[r²SCAN] Tb₂ScSe₃ in P3̄m1: logarithmic mean energy of the phonons that couple in r2SCAN = 9.4 meV, London penetration depth without defects = 48 nm, coherence length without defects in r2SCAN = 77 nm, spread of the superconducting gap over the Fermi surface in r2SCAN = 61 %, product of λ and the phonons' mean square energy in r2SCAN = 141 meV²
[r²SCAN] InSbTe in P3̄m1: logarithmic mean energy of the phonons that couple in r2SCAN = 7.7 meV, London penetration depth without defects in r2SCAN = 53 nm, coherence length without defects in r2SCAN = 134 nm, spread of the superconducting gap over the Fermi surface in r2SCAN = 20 %, product of λ and the phonons' mean square energy in r2SCAN = 74 meV²
[r²SCAN] TbScSe2 in C2/m: logarithmic mean energy of the phonons that couple in r2SCAN = 9.4 meV, London penetration depth without defects = 52 nm, coherence length without defects in r2SCAN = 50 nm, spread of the superconducting gap over the Fermi surface in r2SCAN = 62 %, product of λ and the phonons' mean square energy in r2SCAN = 162 meV²
[r²SCAN] PdAu₃Be₄ in Im3̄m: logarithmic mean energy of the phonons that couple in r2SCAN = 13.3 meV, London penetration depth without defects in r2SCAN = 30 nm, coherence length without defects in r2SCAN = 320 nm, spread of the superconducting gap over the Fermi surface in r2SCAN = 21 %, product of λ and the phonons' mean square energy in r2SCAN = 356 meV²